First-principles data

When a neutral nitrogen self-interstitial in SrMg2N2 (space group P4mm) (30-atom cell) is calculated with DFT-r2SCAN, the total magnetic moment per cell is 1 Bohr magnetons and the largest local spin magnetic moment μ_spin is 0.293 Bohr magnetons.